## gaseous Sn(CH2Ph)Cl3⁻, doublet, anion of: (benzyl)trichlorotin
ωB97X-D3(BJ) results
max. bond angle Cl-Sn-Cl: 155 deg